Within DFT-HSE06, a V<sub>N</sub> center in sinoite (disilicon dinitride oxide) (charge 0, spin 1/2, about C1 symmetry, nucleus: Si with 1 O at 1.63 Å and 2 N at 1.72 to 1.75 Å, 3.22 Å from the atom with the most spin) (remark: a lower, rearranged state exists; the state is in doubt; the isotropic part lacks core polarization) is found to have a principal ²⁹Si hyperfine value (smallest in size) of -328 MHz, a principal ²⁹Si hyperfine value (middle in size) of -330 MHz and a principal ²⁹Si hyperfine value (largest in size) of -391 MHz.
Within DFT-HSE06, the Si<sub>Hf</sub>–N<sub>i</sub> complex in baddeleyite-type hafnia (charge 0, spin 1/2, about C1 symmetry, nucleus: Si with 4 O at 1.68 to 1.85 Å and 1 N at 1.87 Å, part of the defect, 1.87 Å from the atom with the most spin) (remark: this charge is never the stable one; the isotropic part lacks core polarization) is found to have a principal ²⁹Si hyperfine value (smallest in size) of 31.5 MHz, a principal ²⁹Si hyperfine value (middle in size) of 32.6 MHz and a principal ²⁹Si hyperfine value (largest in size) of 33.9 MHz.
Fe on Si's site in diamond cubic Si in Fd-3m (charge +1, spin 3/2, about Cs symmetry, nucleus: Si with 4 Si at 2.36 to 2.38 Å, 3.8 Å from the atom with the most spin, mean of 2 alike) was studied in DFT-HSE06 (remark: not fully relaxed; may be spin-contaminated; not a gapped ground state in this method; sensitive to the k-mesh; the isotropic part lacks core polarization), where its principal ²⁹Si hyperfine value (smallest in size) equals -1.41 MHz, its principal ²⁹Si hyperfine value (middle in size) equals -2.98 MHz and its principal ²⁹Si hyperfine value (largest in size) equals -3.95 MHz.
Within DFT-HSE06, a Si<sub>Hf</sub> center in zircon-type hafnium orthosilicate (charge +2, spin 1, about C1 symmetry, nucleus: Si with 4 O at 1.60 to 1.72 Å, 1.72 Å from the atom with the most spin) (remark: a lower, rearranged state exists; the isotropic part lacks core polarization) is found to have a principal ²⁹Si hyperfine value (smallest in size) of 13.8 MHz, a principal ²⁹Si hyperfine value (middle in size) of 14.8 MHz and a principal ²⁹Si hyperfine value (largest in size) of 15.7 MHz.
A C<sub>i</sub> center in 3C-silicon carbide in F-43m (3C polytype, charge 0, spin 1, about D2d symmetry, nucleus: Si with 4 C at 1.88 to 1.90 Å, 3.46 Å from the atom with the most spin, mean of 8 alike) was studied in DFT-HSE06 (remark: the isotropic part lacks core polarization), where its principal ²⁹Si hyperfine value (smallest in size) equals -1.02 MHz, its principal ²⁹Si hyperfine value (middle in size) equals -1.11 MHz and its principal ²⁹Si hyperfine value (largest in size) equals -2.01 MHz.
Within DFT-HSE06, Si on N's site next to interstitial H in β-Si3N4 in P63/m (charge +1, spin 1/2, on the N site with 3 Si at a mean 1.74 Å, about Cs symmetry, nucleus: Si with 4 N at 1.70 to 1.83 Å, 4.62 Å from the atom with the most spin) (remark: this charge is never the stable one; the isotropic part lacks core polarization) is found to have a principal ²⁹Si hyperfine value (smallest in size) of -18.9 MHz, a principal ²⁹Si hyperfine value (middle in size) of -19.2 MHz and a principal ²⁹Si hyperfine value (largest in size) of -24.1 MHz.
The As<sub>Si</sub>–F<sub>i</sub> complex in quartz (silicon dioxide) in P3<sub>2</sub>21 (charge +1, spin 1/2, about C1 symmetry, nucleus: Si with 4 O at 1.60 to 1.65 Å, 2.57 Å from the atom with the most spin) was studied in DFT-HSE06 (remark: the isotropic part lacks core polarization), where its principal ²⁹Si hyperfine value (smallest in size) equals 12.3 MHz, its principal ²⁹Si hyperfine value (middle in size) equals 14.4 MHz and its principal ²⁹Si hyperfine value (largest in size) equals 14.8 MHz.
The P<sub>Ge</sub>–V<sub>Si</sub> complex in zinc-blende Si<sub>0.5</sub>Ge<sub>0.5</sub> in F-43m (an ordered alloy, charge -2, spin 1/2, about Cs symmetry, nucleus: Si with 4 Ge at 2.40 Å, 6.24 Å from the atom with the most spin, mean of 2 alike) was studied in DFT-HSE06 (remark: the isotropic part lacks core polarization), where its principal ²⁹Si hyperfine value (smallest in size) equals -5.75 MHz, its principal ²⁹Si hyperfine value (middle in size) equals -6.05 MHz and its principal ²⁹Si hyperfine value (largest in size) equals -8.89 MHz.